Ba2CaMoO6 (Fm-3m)
functional: the Bethe-Salpeter equation (on r2SCAN's bands)
binding energy of the lowest singlet exciton by the Bethe-Salpeter equation: 0.976 eV
height of the first bright exciton above the lowest singlet: 540 meV
total oscillator strength of the first bright exciton: 1.20 per nm³
height of the lowest singlet exciton above the lowest triplet: 336.2 meV

Ga$_2$SrIBr$_5$ (P2$_1$2$_1$2$_1$, #19)
functional: DFT-HSE06
calculated band gap: 4.20 eV

Be$_2$HgS$_3$ (Cmc2$_1$, #36)
functional: DFT-HSE06
net moment: 0.00 μB per atom

CaSeO$_2$ (P1, #1)
functional: optB86b-vdW
net moment: 0.00 μB per atom

SrSnGeSe3S (Cc)
functional: r2SCAN+rVV10
density: 4.87 g/cm³
energy above competing phases: 4 meV/atom
cohesive energy: 3.95 eV/atom

α-LiFeO2-type InLiO$_2$
functional: optB86b-vdW
calculated least direct gap: 2.53 eV

Nb$_3$LiO$_8$ (P2$_1$/c, #14)
functional: DFT-HSE06
static permittivity: 34.8
observed: static permittivity = 34 (ceramic, at microwave frequency)

Zn$_2$GeSiN$_4$ (Pc, #7)
functional: r2SCAN+rVV10
density: 5.56 g/cm³
energy above competing phases: 2 meV/atom
cohesive energy: 4.64 eV/atom

α-TaBiO$_4$
functional: HSE06, of the electrons alone, at long wavelengths
birefringence: 0.049
refractive index: 2.225

Zr5Sn3 (P63/mcm)
functional: r2SCAN+rVV10
volume: 22.6 Å³ per atom

GaAuLi$_2$ (F$\bar{4}$3m, #216)
functional: r2SCAN, from the Fermi surface
mean plasma frequency: 7.87 eV

Ta$_2$MgO$_3$N$_2$ (C2/m, #12)
functional: DFT-r2SCAN
energy of formation: -2.21 eV per atom

NbTaO$_4$Br$_2$ (Amm2, #38)
functional: HSE06+D3
net moment: 0.00 μB per atom

cesium mercury scandium chloride CsHg2ScCl6 (C2/m, no. 12)
functional: DD-r2SCANH with spin-orbit coupling
excess of the least direct gap over the band gap by DD-r2SCANH: 0.21 eV

GaOF (Pmn2$_1$, #31)
functional: DFT-r2SCAN
net moment: 0.00 μB per atom

Tm2AgIn (P4/mmm)
functional: DFT-r2SCAN
energy of formation: -0.47 eV per atom